compound; space group; theory; shear modulus [GPa]; Young's modulus [GPa]; Poisson ratio; density [g/cm³]; hydrostatic bulk modulus [GPa]; universal anisotropy index
YAlWO6; P-31c; DFT-r2SCAN; 80.8; 209; 0.30; 6.22; 165; 0.70
monoclinic Sr6AlMo3O14; C2; r²SCAN+U; 75.4; 193; 0.28; 5.57; 147; 0.15
tetragonal Zr5In4Al; P4/mmm; DFT-r2SCAN; 56.9; 144; 0.26; 7.31; 102; 0.67
hexagonal CaLaGe; P-62m; DFT-r2SCAN; 31.7; 78.0; 0.23; 4.79; 48.3; 0.07
hexagonal CaAl2P2; P63/mmc; DFT-r2SCAN; 52.0; 126; 0.21; 2.43; 73.1; 0.04
ScMgInSn; Pmmm; DFT-r2SCAN; 28.9; 75.4; 0.30; 5.67; 63.0; 0.16
monoclinic C3H9Cl4SSb; C2/c; r²SCAN+rVV10; 6.5; 16.8; 0.30; 2.21; 14.0; 1.2
La3WN5; I4/mcm; DFT-r2SCAN; 66.6; 170; 0.28; 7.82; 127; 0.18
hexagonal Hf4SiN3; P63/mmc; DFT-r2SCAN; 121; 308; 0.27; 12.3; 224; 0.33
monoclinic Y6SnP2S3; C2/m; DFT-r2SCAN; 52.3; 129; 0.24; 4.81; 82.0; 0.70
cubic ZnAl7; Fm-3m; DFT-r2SCAN; 45.8; 118; 0.29; 3.35; 92.1; 0.03
tetragonal YCo4; I4/mmm; DFT-r2SCAN; 53.5; 142; 0.32; 7.28; 134; 0.17
cubic Sc2RhPd; Fm-3m; DFT-r2SCAN; 36.9; 102; 0.37; 7.22; 135; 0.76
tetragonal ScZr2NbO; P4/mmm; DFT-r2SCAN; 71.0; 182; 0.28; 6.31; 137; 0.41
tetragonal ScCoC2; P4/nmm; DFT-r2SCAN; 115; 292; 0.27; 5.31; 216; 0.60
TiNi2Pd3; Cmmm; DFT-r2SCAN; 79.7; 210; 0.31; 9.97; 189; 0.61